DFT results

monoclinic ZrO<sub>2</sub>, chlorine incorporated on the oxygen sublattice paired with fluorine incorporated on the oxygen sublattice | DFT-HSE06 | metastable transition level above valence band (-1/-2): 5.14 eV | metastable transition level below conduction band (-1/-2): 0.07 eV
Ga<sub>2</sub>Sr<sub>2</sub>O<sub>5</sub> (No. 61), (100) slab, top layer half a layer of Sr<sub>2</sub>O<sub>2</sub>, then Ga, O, O, O, Ga, SrO, SrO, Ga, O, O, O, Ga, Sr<sub>2</sub>O<sub>2</sub> and Ga, from the bulk band edges | DFT-r2SCAN | electron affinity: 1.45 eV
wurtzite GaN, fluorine at an interstitial site paired with fluorine at an interstitial site | DFT-HSE06 (remark: the host may rearrange around F_i–F_i(+1); F_i can rearrange into a lower defect) | binding energy (positive if they attract) (Fermi level at mid-gap): 0.83 eV
BiMgSr<sub>2</sub>Sb (No. 36), carbon incorporated on the bismuth sublattice | r2SCAN+rVV10 with HSE06 band edges (remark: further charges may be stable) | transition level above valence band (0/-1): 0.35 eV | transition level below conduction band (0/-1): 0.83 eV
CsTmZnTe3 (Cmcm), Al on Zn's site | r2SCAN+rVV10 with HSE06 band edges (remark: 4f levels left out) | transition level above valence band (+1/-1): 1.93 eV | transition level below conduction band (+1/-1): 0.16 eV
PrTeCl (No. 129), (101) slab, top layer Te, then Cl, from the bulk band edges | r2SCAN+rVV10 (remark: 4f levels left out) | electron affinity: 5.06 eV
GdI<sub>2</sub>Br (No. 12) | r2SCAN+rVV10 | calculated layer band gap: 2.82 eV | calculated layer band gap with spin-orbit coupling: 2.49 eV
Al4SiO8 (C2/m), interstitial Si, in the growth that favours it most | r2SCAN with HSE06 band edges | formation energy with Fermi level in mid gap: 3.83 eV